{"compound": "bare Ru(0001) versus amorphous SiO2 with 4.1 OH per nm²", "system": "initial uptake of RuO4 after the inhibitor benzotriazole (100 Pa; a layer with a one-molecule gap in each cell wherever it stays), precursor at 10 Pa", "method": "transition-state theory on rev-vdW-DF2//r²SCAN+rVV10 (no better than guessing on published processes)", "remark": "this method missed its lab check on sticking probabilities; first steps on ideal surfaces, not a film's selectivity; one patch of a glass that a learned potential made; the limits are for a further step that takes 1 s or no time; the slab has a lower form; this approach missed its lab check on selectivity; uptake on Ru(0001) may be too high; uptake on SiO2 is rough", "lower bound on the uptake rate on Ru(0001) relative to that on SiO₂ at 150 °C, as log10": 7.8, "lower bound on the uptake rate on Ru(0001) relative to that on SiO₂ at 250 °C, as log10": 7.0, "lower bound on the uptake rate on Ru(0001) relative to that on SiO₂ at 350 °C, as log10": 6.4, "upper limit of the log10 uptake-rate ratio Ru(0001)/SiO₂ at 150 °C": 9.9, "upper limit of the log10 uptake-rate ratio Ru(0001)/SiO₂ at 250 °C": 11.1, "upper limit of the log10 uptake-rate ratio Ru(0001)/SiO₂ at 350 °C": 11.9}